CoNi2B3 [#63]; r²SCAN; compression modulus 285 GPa
Ta41Sb8Se8 [P4/mmm]; r²SCAN; compression modulus 89 GPa